First-principles data

- GaAs [F-43m], interstitial O at the Ga core of the perfect 60° dislocation, Burgers vector 1/2⟨110⟩, line along ⟨110⟩, glide plane (111), core structure: glide set, with a 5/7 ring and a single period, one defect per 16.0 Å of line: r2SCAN meta-GGA distance between oxygen and its closest atom in the bulk, charge 0 1.75 Å, Löwdin charge of O in the bulk, charge state 0 -0.73 e, V$_{rel}$ in bulk (charge state 0) 13.2 Å3
- carborundum (SiC) [F-43m], O_C at the C core of the 90° Shockley partial dislocation, Burgers vector 1/6⟨112⟩, line along ⟨110⟩, glide plane (111), core structure: glide set, with the double-period reconstruction, one defect per 12.3 Å of line: r2SCAN meta-GGA distance between oxygen and its closest atom in the bulk, charge +2 2.00 Å, Löwdin charge of O in the bulk, charge state +2 -0.68 e